{"formula": "Ti3Au2C2Sb", "sg": "R3m", "xc": "r2SCAN", "modulus of elasticity in shear [GPa]": 61, "tensile modulus [GPa]": 159}
{"formula": "CsBaVO4", "sg": "Pnma", "xc": "r2SCAN", "modulus of elasticity in shear [GPa]": 15, "tensile modulus [GPa]": 42}
{"formula": "Mo5Os4Ir15", "sg": "C2/m", "xc": "r2SCAN", "modulus of elasticity in shear [GPa]": 218, "tensile modulus [GPa]": 548}
{"formula": "KHf3O2N2", "sg": "R-3m", "xc": "r²SCAN+rVV10", "modulus of elasticity in shear [GPa]": 96, "tensile modulus [GPa]": 243}
{"formula": "CsB4H", "sg": "I4/mmm, #139", "xc": "r²SCAN+rVV10", "modulus of elasticity in shear [GPa]": 30, "tensile modulus [GPa]": 77}
{"formula": "CsSc2SnTe2", "sg": "P-3m1", "xc": "r2SCAN", "modulus of elasticity in shear [GPa]": 10, "tensile modulus [GPa]": 28}
{"formula": "Ba7ZrB6O18", "sg": "R-3, #148", "xc": "r²SCAN+rVV10", "modulus of elasticity in shear [GPa]": 31, "tensile modulus [GPa]": 81}
{"formula": "europium zirconium nitride (Eu4ZrN4)", "sg": "C2/m, #12", "xc": "r2SCAN", "modulus of elasticity in shear [GPa]": 59, "tensile modulus [GPa]": 142}
{"formula": "strontium tin oxide (Sr4SnO6)", "sg": "R-3c, #167", "xc": "r²SCAN+rVV10", "modulus of elasticity in shear [GPa]": 55, "tensile modulus [GPa]": 140}
{"formula": "VBO4", "sg": "P-43n, #218", "xc": "r²SCAN+U", "modulus of elasticity in shear [GPa]": 13, "tensile modulus [GPa]": 29}
{"formula": "HfLuO3Br", "sg": "P2_1/c, #14", "xc": "r2SCAN", "modulus of elasticity in shear [GPa]": 30, "tensile modulus [GPa]": 75}
{"formula": "Fe2P-type Pt2Ge", "sg": "P-62m", "xc": "r2SCAN", "modulus of elasticity in shear [GPa]": 34, "tensile modulus [GPa]": 97}
{"formula": "ScNa3Ge2Se6", "sg": "C2, #5", "xc": "r²SCAN+rVV10", "modulus of elasticity in shear [GPa]": 18, "tensile modulus [GPa]": 46}
{"formula": "FeTi3TaO10", "sg": "Fdd2", "xc": "r²SCAN+U", "modulus of elasticity in shear [GPa]": 59, "tensile modulus [GPa]": 160}
{"formula": "magnesium molybdenum sulfide (MgMo6S8)", "sg": "P1, #1", "xc": "r2SCAN", "modulus of elasticity in shear [GPa]": 22, "tensile modulus [GPa]": 59}
{"formula": "Sr-Rh-Zn compound SrRhZn", "sg": "P4/nmm, #129", "xc": "r²SCAN+rVV10", "modulus of elasticity in shear [GPa]": 20, "tensile modulus [GPa]": 53}